r2SCAN+rVV10 gives amorphous Si13Te87 oxide (remark: a learned potential made the glass) a density (d) of 5.214 g/cm³, a modulus of elasticity of 44.7 GPa, a mean number of nearest neighbours around a cation of 4.14, a mean bond length of 1.937 Å and a formation energy per atom of -1.32 eV/atom.